Sc5Si3 [P6_3/mcm] by rev-vdW-DF2 → maximum phonon frequency without LO-TO splitting 346 cm⁻¹, zero-point energy 0.040 eV/atom, vibrational entropy S_vib(298 K), per mol f.u. 214.0 J/(mol K)
acid ionization of [Y(NH3)(H2O)7]³⁺ in water to H⁺ and the conjugate base [Y(NH3)(OH)(H2O)6]²⁺ by PBE0-D3(BJ)/SMD//B3LYP-D4 with 12 explicit outer waters (remark: the same calculation in ωB97M-V/SMD missed its lab check; the method's mean absolute error on like measurements is 2.2 log units) → pK_a at 25 °C 4.4
TiSi2(001) (Strukturbericht C54, clean surface), F atom (in F3S; bonded to S; F-S 1.73 Å) of reacted SF6 (split into F3S (on Si) and 3 × F (on Ti)), adsorption density 0.64 nm⁻² by RPBE ΔSCF on r²SCAN+rVV10 geometries (remark: its lab check passed, but had no case like this; the thin slab distorts; the surface is metastable, as it has a lower form; other products may be lower; a charge-transfer final state, so the main line may lie higher) → F 1s core-level binding energy relative to EF (calibrated against one experimental peak) 683.59 eV
a-InGaZnO (In:Ga:Zn = 10:1:1), Zn atom (bonded to 4 O at 1.89 to 1.98 Å), quenched, defect-free, sample ID 3 by LAK on r²SCAN geometries (remark: such values missed their lab check; a learned potential made the glass) → ⁶⁷Zn quadrupole coupling constant (C_Q) -16.1 MHz
bare TiN(100) surface, Cl atom (bonded to Ti of the surface) of the adsorbed product of the step HfCl4 → HfCl3* + Cl*, adsorption density 0.86 nm⁻² by RPBE ΔSCF on r²SCAN+rVV10 geometries (remark: not checked against measurements; the program warned about the relaxation's electronic state; the product may have lower forms) → ΔEB(Cl 2p3/2) relative to Hf-bonded Cl in HfCl4 gas with the surface's pre-adsorption work function added -5.35 eV
Cu3Al [Pmmn], Al on Cu's site, the 2b Cu site, with the a axis shorter than b by r²SCAN + defect scattering theory (remark: not checked against measurements) → isotropic average of the dilute-limit defect resistivity per at.% 2.47 μΩ cm per at.%, a-axis residual resistivity per atomic percent in the dilute limit 1.65 μΩ cm per at.%, dilute-limit defect resistivity per at.% for current along b 2.90 μΩ cm per at.%, dilute-limit defect resistivity per at.% for current along c 2.86 μΩ cm per at.%
shorted capacitor of wurtzite Al0.67Sc0.33N (0001) on Ti-ended TiN(111) and under Ru(0001), 8 cation planes thick, ordered alloy with zigzag chains of the rarer cation, rock-salt TiN and hcp Ru strained to fit the film, abrupt single-domain model, polarized away from the top interface, at the interface that the polarization points toward by r²SCAN+rVV10 (remark: not checked against measurements; the bottom electrode is strained by up to 5.6%) → distance along the interface normal from the film's last cations to the 1st electrode layer 2.60 Å, Δz_buckling (first electrode layer) 0.22 Å, Bader charge summed over the near half of the electrode, per interface area 0.05 e/nm², mean Bader charge on the outermost nitrogen atoms of the film -2.23 e, greatest out-of-plane protrusion of the film's N atoms past its interfacial cation layer -0.49 Å
amorphous Al2O3 with 7.2 OH per 100 Å² of surface, reaction O-H* + MoCl5 → O-MoCl4* + HCl at a full inhibitor layer of ethanol (bound by EtOH + OH* → C2H5O* + H2O; 5.4 per nm²), 1.11 nm² surface unit cell, gas-phase pressure of 10 Pa by transition-state theory on optB88-vdW//r²SCAN+rVV10 (remark: not checked against measurements; from a constrained structure, not a true saddle; one patch of a glass that a learned potential made; the slab has a lower form; with estimated vibrations) → log k (base 10, k in s⁻¹) for the surface reaction from the adsorbed state at 400 °C -1.9
4H-carborundum, nearest-neighbor C_{Si}–O_{C} pair, 4H polytype, charge +2, on the Si site with 4 C at 1.88 to 1.89 Å and the C site with 4 Si at 1.88 to 1.90 Å, atom: C with 3 C at 1.52 to 1.53 Å, part of the defect by r2SCAN → net Bader charge on C in the ground state 0.01 e
clean Si(111)-2×2 with adatoms, band of the antisymmetric deformation of SnH3 bonded to Si (2 modes per cell) at the reacting site after the step SnH4(g) → SnH3* + H* (at an adatom and the nearest rest atom (bare Si and bare Si)), 1.5 nm² supercell by rev-vdW-DF2 (remark: the product may have lower forms) → harmonic vibrational frequency (intensity-weighted average) 682 cm⁻¹
zero-bias MIM junction of FE Hf0.5Zr0.5O2(001) (Pca2_1) with Mo(110) on both sides, 8 cation planes thick, ordered alloy, bcc Mo strained to fit the film, abrupt single-domain model, polarization counted from cubic fluorite, with 1/2 O removed and 1/2 F added for each outermost cation at its top interface by r²SCAN+rVV10 (remark: not checked against measurements; such voltages were far off in lab checks, mostly with the wrong sign) → Vbi at D = 0 (top electron barrier minus bottom) -0.01 V
the reaction Al(CH3)2ClI* → Al(CH3)ClI* + CH3* on Al-terminated θ-CuAl2(001) by RPBE//rev-vdW-DF2 → Ea from the adsorbed reactant 0.39 eV
asymmetric high-angle grain boundary in bcc Mo, Σ33 (-2 -13 5)/(-3 -3 2), 33.6°, with interstitial C impurity, stability rank 40 (of 76 sites, from the most stable down) by ML interatomic potential, 0.72 solute atoms per nm² of area by r2SCAN → minimum C-Mo distance 2.04 Å, Q_Bader of solute C -1.50 e, Voronoi volume of the C solute 10.2 Å3
clean Ru(0001), tetrakis(ethylmethylamido)hafnium adsorbed on a full inhibitor layer of aniline (bound by aniline → C6H6N* + ½ H2; 1.9 per nm²), 1.57 nm² surface unit cell by r²SCAN+rVV10 (remark: not checked against measurements) → energy of molecular adsorption, with negative values meaning bound -1.20 eV
gas-phase dissociation TiCpMe2 → TiCpMe + CH3 by r²SCAN-D4//ωB97X-D3(BJ) (remark: not checked against measurements) → BDE at 0 K 2.43 eV
gas-phase reaction CH3NCH2 → CH2NCH2 + H by a collision-limit estimate on CCSD(T)//PBE0-D3(BJ) with Lindemann falloff (remark: not checked against measurements) → upper bound on the rate constant as log10(k/s⁻¹), 300 °C, 100 Pa N2 -17.2
Zn-Si co-doped h-BN-like GaN (25% Zn, 25% Si of cation sites), constrained to be planar, zero external stress, random alloy modelled by one Ga24Zn12Si12N48 SQS by r2SCAN (remark: the same calculation in HSE06 missed its lab check) → theoretical band-gap energy (counting any defect levels) 1.48 eV
a-InGaZnO (In:Ga:Zn = 1:3:6), Zn atom (bonded to 5 O; 3.65 Å from the defect) at interstitial H (charge +1; as a hydroxyl; nearest metals Zn at 2.4 Å, Zn at 2.5 Å, Zn at 2.5 Å, Zn at 2.6 Å and Ga at 2.8 Å) by HSE06 on r²SCAN geometries (remark: such values missed their lab check; a learned potential made the glass) → ⁶⁷Zn quadrupole coupling constant (C_Q) -14.6 MHz
SiCl3N(C(CH3)(NCH3))(CH3)* → Me-amd* + SiCl3* on the Co/Si-terminated CoSi(100) surface, Me-amd: N,N'-dimethylacetamidinate by harmonic transition-state theory on RPBE//rev-vdW-DF2 (remark: a lower, chelated state may have been missed; DFT didn't follow the whole path; the reactant is unbound in this method, so this means little) → log10 kf(200 °C) in s⁻¹ 8.1, log10 kf(300 °C) in s⁻¹ 8.8, log10 kf(400 °C) in s⁻¹ 9.3
Cu [Fm-3m], N-N pair (interstitial N), 108-site supercell, 3.71 Å apart, sharing 1 host neighbour, each N beside 6 Cu by r2SCAN → excess relaxation volume of the pair over the two separated defects combined 0.1 Å3, maximum host-atom displacement 0.19 Å, N Bader charge -1.21 e, minimum N-Cu distance 1.86 Å
perovskite SrTiO3, (001) film at -2% biaxial strain, space group I4cm, pseudocubic axes a ≤ b by PBEsol (remark: not checked against measurements) → unit cell parameter a 3.815 Å, b-axis lattice constant 3.815 Å, unit-cell edge length c 3.981 Å, volume per formula unit 57.94 Å3, mean octahedron–anion–octahedron bond angle 169.0 deg
Heusler Ni2HfAl [Fm-3m] by RPBE (remark: not checked against measurements) → λep 0.641, electron–phonon transport coupling parameter 0.701, ω_log 10.1 meV
cubic rocksalt (B1) AlN with 16.7% indium substitution on the cation sublattice, zero external stress, random alloy modelled by one Al40In8N48 SQS by HSE06 on r²SCAN+rVV10 geometries (remark: not checked against measurements) → valence band edge relative to the wurtzite VBM, with levels aligned at the anions 0.62 eV, ΔCBM vs. wurtzite, anion alignment 1.30 eV
gas-phase reaction Pt(CH3)3Cp → Pt(CH3)2 + cyclo[CH(CH3)CHCHCHCH] by ωB97M-V//PBE0-D3(BJ) (remark: this method missed its lab check on main-group barriers) → ΔH‡ at 298 K for one step 196.6 kJ/mol